compound	symmetry	system	functional	remark	result	lab value
YGeS	No. 129	(1 0 1) surface, 10.3 Å film	HSE06	doubtful	vacuum work function 4.3 eV	-
CuGeSiP3	No. 8	(0 1 0) surface, 3.7 Å film	PBEsol	-	surface energy per unit area 0.8 J/m2	-
MgZnSiO4	Cm	Ga substituting for Si (site 1 of 2), 1 in 4	AM05	-	M_tot per cell 1 μB; largest local spin magnetic moment μ_spin 0.566 μB	-
ZnCN2	No. 166	(10-10) surface, 9.3 Å film	PBEsol	-	surface energy per unit area 0.8 J/m2	-
Zr2CS MAX phase	No. 194	(11-20) surface, 5.1 Å film	r2SCAN	-	vacuum work function 3.3 eV	-
Co3Ag2Al	C2/m	(100) surface, 4.1 Å film	PBEsol+DMFT	-	largest paramagnetic-state d-shell local moment at long times 1.462 μB; largest instantaneous d-electron local moment 1.773 μB; quasiparticle mass enhancement 6.306	-
SrRhO6I	P312	-	r2SCAN+rVV10	-	directionally averaged hole effective mass (harmonic mean) 3.424 m_e	-
Ga3InSe3S	No. 6	sheet, 2 layers	HSE06+D3	-	calculated smallest direct gap 2.461 eV	-
ordered SnS1.5Te0.5	No. 1	selenium-on-tellurium substitution (SeTe) (site 1 of 2), 1 in 4	HISS	-	near-Fermi-level density of states (DOS, window half-width ≈ 0.4 eV) 0.050 states/eV per atom	-
24R-SiC	-	-	BEEF-vdW	-	calculated largest eigenvalue gap in the neighborhood of the Fermi level 1.921 eV; calculated E_LUMO − E_HOMO 1.921 eV	band gap = 2.73 eV (24R, indirect, exciton energy gap, free-exciton binding energy not added, low temperature, optical absorption and luminescence)
Zn3Zr2Sc	No. 123	(1 0 1) surface, 12.4 Å film	PBEsol	-	vacuum work function 3.7 eV	-
Sc8Se6Te5S	No. 6	-	vdW-DF-cx	doubtful: it includes the strain energy of another functional's geometry	excess enthalpy over a mechanical mixture of R-3m Sc4Se3Te3 and R-3m Sc4Se3S3 5.849 meV/atom	-
Zr6CN2	P-31m	(10-10) surface, 9.8 Å film	PBEsol	-	near-Fermi-level density of states (DOS, window half-width ≈ 0.2 eV) 0.962 states/eV per atom	-
ordered Sn0.75Ge0.25P	No. 12	-	r2SCAN+D3(BJ)	-	average nearest-neighbor distance around Ge (CN = 4) 2.445 Å; average nearest-neighbor distance around Sn (CN = 4) 2.585 Å	-
Ti2VMo5	I4/mmm	neutral Ti-on-Mo antisite (next to 8 Mo), 32-atom cell, from the pure elements	r2SCAN+D3(BJ)-ATM	-	defect formation enthalpy ΔH_f 0.3 eV	-
Ga2Au3Pd3	No. 189	(10-10) surface, 6.1 Å film	PBEsol	-	surface energy per unit area 1.3 J/m2	-